First-principles data

r2SCAN+rVV10 predicts that polar orthorhombic Hf0.5Zr0.5O2 (space group 29) with cation-site Ba at 3.12% and compensating O vacancies on 1.56% of the O sublattice (polar-phase (111) in-plane lattice, ε∥ = +3%, this phase in its lowest-energy epitaxial orientation, single quasirandom Zr16Hf15BaO63 supercell) has a CN_eff(Ba) of 7.1, a mean interatomic distance from Ba to its bonded neighbors of 2.617 angstrom, a CN_eff(Hf) of 6.4, a mean interatomic distance from Hf to its bonded neighbors of 2.137 angstrom, a CN_eff(Zr) of 6.3 and a mean interatomic distance from Zr to its bonded neighbors of 2.149 angstrom.